DFT results

## Sc₅Si₃ in P6₃/mcm, Ni-on-Si substitution (NiSi), 1 in 12
hybrid DFT (HSE06) results
remark: doubtful: it includes the strain energy of another functional's geometry
ΔE_sub: 1.76 eV

## Al₆N₄PSb in Cm, neutral N monovacancy (VN) (site 3 of 4), 24-atom cell
r2SCAN+SOC results
density of states within about 0.4 eV of the Fermi energy: 0.122 states/eV per atom